Calculated properties

Within HISS, the Te–vacancy pair in diamond cubic silicon (net spin 2 μB at charge 0 and 1 μB at charge -1) (remark: the spin is unsure) is found to have an offset ΔQ of the potential energy curve minima for charge states 0 and -1 of 2.29 amu^½ Å and a largest single-atom relaxation between charge states 0 and -1 of 0.15 Å.

A Hf vacancy defect in monoclinic hafnium oxide in P2$_1$/c (net spin 1 μB at charge -3 and 0 μB at charge -4) was studied in DFT (r2SCAN) (remark: one charge is never the lowest (negative U)), where its offset ΔQ of the potential energy curve minima for charge states -3 and -4 equals 3.39 amu^½ Å and its largest single-atom relaxation between charge states -3 and -4 equals 0.26 Å.

Within hybrid DFT (HSE06), Ru at the Al position in wurtzite aluminum nitride in P6$_3$mc (net spin 1 μB at charge 0 and 2 μB at charge -1) (remark: the spin is unsure) is found to have an offset ΔQ of the potential energy curve minima for charge states 0 and -1 of 1.05 amu^½ Å and a largest single-atom relaxation between charge states 0 and -1 of 0.13 Å.

Se at the C position in 4H-silicon carbide (on the hexagonal site of C, net spin 1 μB at charge +1 and 0 μB at charge 0) was studied in hybrid DFT (HSE06), where its offset ΔQ of the potential energy curve minima for charge states +1 and 0 equals 1.15 amu^½ Å and its largest single-atom relaxation between charge states +1 and 0 equals 0.16 Å.

Within hybrid DFT (HSE06), N on the Si site in β-silicon nitride (net spin 0 μB at charge -1 and 1 μB at charge -2) is found to have an offset ΔQ of the potential energy curve minima for charge states -1 and -2 of 1.20 amu^½ Å and a largest single-atom relaxation between charge states -1 and -2 of 0.23 Å.

Within HISS, Mn at the La position in hexagonal lanthanum oxide (net spin 2 μB at charge +4 and 1 μB at charge +3) (remark: the spin is unsure; may be a broken-symmetry spin state) is found to have an offset ΔQ of the potential energy curve minima for charge states +4 and +3 of 3.98 amu^½ Å and a largest single-atom relaxation between charge states +4 and +3 of 0.23 Å.

Within DD-r²SCAN, an O vacancy defect in IGZO in P2/m (with its cations ordered, on the O site with 3 In + 1 Zn neighbours at a mean 2.12 Å, net spin 0 μB at charge +2 and 1 μB at charge +1, in a metastable form at charge +2) (remark: one charge is never the lowest (negative U)) is found to have an offset ΔQ of the potential energy curve minima for charge states +2 and +1 of 4.34 amu^½ Å and a largest single-atom relaxation between charge states +2 and +1 of 0.29 Å.

Within HISS, interstitial Si in alpha-quartz SiO2 in P3221 (net spin 0 μB at charge +4 and 1 μB at charge +3, in a metastable form at charge +3) (remark: one charge is never the lowest (negative U); an unsure charge correction) is found to have an offset ΔQ of the potential energy curve minima for charge states +4 and +3 of 7.61 amu^½ Å and a largest single-atom relaxation between charge states +4 and +3 of 0.68 Å.

Within DFT (r2SCAN), the H interstitial in zinc-blende Si$_{0.5}$Ge$_{0.5}$ in F$\bar{4}$3m (an ordered alloy, net spin 1 μB at charge 0 and 0 μB at charge -1) (remark: one charge is never the lowest (negative U); depends on the cell's size) is found to have an offset ΔQ of the potential energy curve minima for charge states 0 and -1 of 1.39 amu^½ Å and a largest single-atom relaxation between charge states 0 and -1 of 0.12 Å.

Within hybrid DFT (HSE06), missing O atom near the interface of a Si$_4$O$_5$N$_2$ film on Si(001) (2.8 Å into the amorphous Si4O5N2 from interface 1, at a site bonded to 2 Si) (remark: one site in one model; one charge is only metastable; this method missed its lab check; includes rebonding) is found to have a total mass-weighted displacement, +2/+1 of 5.9 amu^½ Å.

Within hybrid DFT (HSE06), interstitial hydrogen near the interface of a HfO$_2$/SiO$_2$ stack on Si$_{0.75}$Ge$_{0.25}$(001) strained to the Si lattice (6.6 Å into the Si0.75Ge0.25 from interface 4, the lower (001) face of Si0.75Ge0.25 against SiO2, bonded to 2 Si at charge +1, bonded to 1 Si at charge -1) (remark: one site in one model; this method missed its lab check; includes rebonding) is found to have a total mass-weighted displacement, +1/-1 of 5.9 amu^½ Å.

A complex of a Ga vacancy defect and Sc at the Ga position in wurtzite gallium nitride in P6$_3$mc (net spin 3 μB at charge 0 and 2 μB at charge -1) was studied in DFT (r2SCAN) (remark: the spin is unsure), where its offset ΔQ of the potential energy curve minima for charge states 0 and -1 equals 1.56 amu^½ Å and its largest single-atom relaxation between charge states 0 and -1 equals 0.10 Å.

Br at the O position in sapphire (alumina) (net spin 1 μB at charge 0 and 0 μB at charge -1) was studied in HISS (remark: one charge is never the lowest (negative U)), where its offset ΔQ of the potential energy curve minima for charge states 0 and -1 equals 2.16 amu^½ Å and its largest single-atom relaxation between charge states 0 and -1 equals 0.24 Å.

Within hybrid DFT (HSE06), interstitial hydrogen near the interface between amorphous Al$_2$O$_3$ and the underlying amorphous InGaZnO$_4$ (0.1 Å into the amorphous Al2O3 from interface 2, bonded to 1 O at charge +1, bonded to 1 Ga at charge -1) (remark: one site in one model; one charge is only metastable; its depth differs with its charge; this method missed its lab check; includes rebonding) is found to have a total mass-weighted displacement, +1/-1 of 12.9 amu^½ Å.

near-interface V_O in a SiO$_2$/Si$_3$N$_4$ stack (0.2 Å into the amorphous SiO2 from interface 2, at a site bonded to 2 Si) was studied in hybrid DFT (HSE06) (remark: one site in one model; a metastable level; the defect moves or rebonds away from this site; this method missed its lab check; includes rebonding), where its total mass-weighted displacement, +2/+1 equals 14.2 amu^½ Å.

Within hybrid DFT (HSE06), an In vacancy defect in zinc-blende indium phosphide (net spin 2 μB at charge -1 and 1 μB at charge -2) (remark: the same atoms are lower as another defect; the spin is unsure) is found to have an offset ΔQ of the potential energy curve minima for charge states -1 and -2 of 4.68 amu^½ Å and a largest single-atom relaxation between charge states -1 and -2 of 0.43 Å.

Within DFT (r2SCAN), P at the Si position in zircon-type hafnium silicate (net spin 0 μB at charge -1 and 1 μB at charge -2) (remark: it has rearranged away from the named sites; one charge is never the lowest (negative U); one charge would lose its carrier to a band) is found to have an offset ΔQ of the potential energy curve minima for charge states -1 and -2 of 3.87 amu^½ Å and a largest single-atom relaxation between charge states -1 and -2 of 0.46 Å.

A Ga vacancy defect in β-gallium oxide in C2/m (on the Ga site with 4 O neighbours at a mean 1.84 Å, net spin 2 μB at charge +1 and 1 μB at charge 0) was studied in DFT (r2SCAN) (remark: the same atoms are lower as another defect; one charge is never the lowest (negative U); the spin is unsure), where its offset ΔQ of the potential energy curve minima for charge states +1 and 0 equals 2.96 amu^½ Å and its largest single-atom relaxation between charge states +1 and 0 equals 0.27 Å.